DFT results

compound, space group, method, result
Sr2Ti2Sb2OF2, I4/mmm, r2SCAN meta-GGA, 4d-projected local density of states at the Fermi level per eV per strontium atom 0.004; 3d-projected local density of states at the Fermi level per eV per titanium atom 0.064; 5s-projected local density of states at the Fermi level per eV per antimony atom 0.00; 5p-projected local density of states at the Fermi level per eV per antimony atom 0.025; 2p-projected local density of states at the Fermi level per eV per oxygen atom 0.003; 2p-projected local density of states at the Fermi level per eV per fluorine atom 0.00
intermetallic YMg2Ga, P4/mmm, r2SCAN meta-GGA, 4d-projected local density of states at the Fermi level per eV per yttrium atom 0.87; 4s-projected local density of states at the Fermi level per eV per gallium atom 0.009; 4p-projected local density of states at the Fermi level per eV per gallium atom 0.52
intermetallic Fe4AuAl5, P4/mmm, r2SCAN meta-GGA, 3d-projected local density of states at the Fermi level per eV per iron atom 0.72; 5d-projected local density of states at the Fermi level per eV per gold atom 0.057; 3p-projected local density of states at the Fermi level per eV per aluminum atom 0.14
intermetallic YThAl6, P-6m2, r2SCAN meta-GGA, 4d-projected local density of states at the Fermi level per eV per yttrium atom 0.22; 6d-projected local density of states at the Fermi level per eV per thorium atom 0.21; 5f-projected local density of states at the Fermi level per eV per thorium atom 0.16; 3p-projected local density of states at the Fermi level per eV per aluminum atom 0.099